ordered Ta₀.₅Nb₀.₅C (P6̄m2) was studied in PET-MAD-S 1.6 (machine-learned potential) (remark: without LO-TO splitting), where its highest phonon wavenumber at q = 0 (without LO–TO splitting) equals 695 1/cm.
Fe₂Co₂MnNi (P4/mmm) was studied in MACE-MPA-0 (machine-learned potential), where its single-crystal elastic constant C44 equals 128.0 GPa.
Zn₂As₂O₇ (C2/m) was studied in PBE+D3(BJ), where its conduction-band effective mass equals 0.27 mₑ.
Within HSE06@PBE, Zr₃GeO₈ (Pmmm) is found to have a calculated electronic band gap of 3.1 eV.
Within PBEsol, Zr₄CoIr₃Sb₄ (P4̄3m) (remark: doubtful) is found to have a direction-averaged optical dielectric constant of 16.57 and a long-wavelength refractive index n∞ averaged over polarisation directions of 4.071.
Cs (Fm3̄m) was studied in PBE+D3(BJ), where its electronic density of states near the Fermi level (within about 0.2 eV) equals 1.102 states/eV per atom, its average Fermi velocity equals 6.291 10⁵ m/s and its E − E_bcc equals 2.36 meV per atom.
Within PET-OMat-S (machine-learned potential), Zr2NbRu3Si3 (Amm2) (remark: without LO-TO splitting) is found to have a highest phonon wavenumber at q = 0 (without LO–TO splitting) of 395 1/cm.
Within GFN1-xTB (tight binding), ordered Si₀.₅Ge₀.₂₅Sn₀.₂₅ (R3m) ([112̄0] axis strained by -1.5%, remaining dimensions unchanged) is found to have a ΔE vs. the undeformed cell of 2.174 meV per atom and a uniaxial stress (tension positive) of -1.820 GPa.